First-principles data

ZB gallium arsenide, nitrogen-vacancy pair (N_As–Vac_As), charge 0, spin 1/2, about C1 symmetry, nucleus: As with 4 Ga at 2.44 to 2.56 Å, 2.56 Å from the atom with the most spin; hybrid DFT (HSE06) (remark: this charge is never the stable one; the sign means little, as η is near 1); ⁷⁵As nuclear quadrupole coupling constant: 28.3 MHz; electric field gradient asymmetry parameter: 0.94